DFT results

CH3CH2CH2(a) → CH3CHCH2(a) + H(a) on the Si-terminated (111) face of CoSi2 by harmonic transition-state theory on RPBE//rev-vdW-DF2 → log10 k_fwd (s⁻¹) at 200 °C 0.5, log10 k_fwd (s⁻¹) at 300 °C 2.7, log10 k_fwd (s⁻¹) at 400 °C 4.2, log10 of the site-normalized backward rate constant in s⁻¹ at unit coverages, 300 °C 9.6